Calculated properties

Q: What does transition-state theory on ωB97M-V//r²SCAN+rVV10 give for the reaction OH* + BuSH → SBu* + H2O (BuSH = butanethiol) on hydroxylated monoclinic HfO2(-111), with 2.3 terminal OH and 2.3 bridging OH per nm² (1.31 nm² cell, gas at 10 Pa) (remark: r2SCAN+rVV10 missed its lab check on sticking probabilities; a lower path may exist; with estimated vibrations)?
A: The decadic logarithm of the rate coefficient in s⁻¹ for reaction out of the adsorbed state at 250 °C is 8.5.

Task: estimate the transition-state theory on ωB97M-V//r²SCAN+rVV10 result for the reaction O-[C5H10F3Si]* + HfCl4 → O-HfCl3* + [C5H10F3Si]Cl at a full inhibitor layer of (dimethylamino)dimethyl(3,3,3-trifluoropropyl)silane (bound by SiMe2(C2H4CF3)(NMe2) + H* → SiC5H10F3* + C2H7N; 2.1 per nm²) on amorphous SiO2 with 4.1 OH per nm² (1.45 nm² cell, gas at 10 Pa) (remark: not checked against measurements; one patch of a glass that a learned potential made; the slab has a lower form; with estimated vibrations).
Answer: decadic logarithm of the rate coefficient in s⁻¹ for reaction out of the adsorbed state at 250 °C -5.6

Q: What does transition-state theory on rev-vdW-DF2//r²SCAN+rVV10 give for the reaction Ru(EtCp)2 → Ru(EtCp)* + EtCp* (Ru(EtCp)2 = bis(ethylcyclopentadienyl)ruthenium) at a full inhibitor layer of octylphosphonic acid (bound by OctPO3H2 → PC8H18O3* + ½ H2; 5.4 per nm²), less one molecule per cell, on bare Cu(111) (1.48 nm² cell, gas at 10 Pa) (remark: not checked against measurements; a surface atom is drawn up, over an unknown barrier; an inhibitor lifts off the surface, over an unknown barrier; from a constrained structure, not a true saddle; includes a rearrangement of the surface; the inhibitors move aside, over an unknown barrier; the reference layer relaxed to a lower form; with estimated vibrations)?
A: The decadic logarithm of the rate coefficient in s⁻¹ for reaction out of the adsorbed state at 250 °C is -30.3.

Q: What does transition-state theory on optB88-vdW//r²SCAN+rVV10 give for the reaction [C7H8N]* + MoCl5 → Cl* + [C7H8N]MoCl4 at a full inhibitor layer of p-toluidine (bound by toluidine → C7H8N* + ½ H2; 5.6 per nm²) on pristine TiN(100) (1.78 nm² cell, gas at 10 Pa) (remark: not checked against measurements; from a constrained structure, not a true saddle; the adsorbed precursor is ionized, so this holds only at about one per cell; with estimated vibrations)?
A: The decadic logarithm of the rate coefficient in s⁻¹ for reaction out of the adsorbed state at 400 °C is -50.3.

Task: estimate the transition-state theory on optB88-vdW//r²SCAN+rVV10 result for the reaction HfCp(NMe2)3 → Hf(C5H5)(NMe2)2* + NMe2* (HfCp(NMe2)3 = (cyclopentadienyl)tris(dimethylamido)hafnium) at a full inhibitor layer of butanethiol (bound by BuSH → C4H9S* + ½ H2; 6.1 per nm²), less one molecule per cell, on bare W(110) slab (1.48 nm² cell, gas at 10 Pa) (remark: not checked against measurements; from a constrained structure, not a true saddle; the reference layer relaxed to a lower form; with estimated vibrations).
Answer: decadic logarithm of the rate coefficient in s⁻¹ for reaction out of the adsorbed state at 250 °C -48.8